Calculated properties

DFT-r2SCAN run on SnGaPt2 (P-6m2, #187) finished: luminous transmittance of a 10 nm thick film = 35 %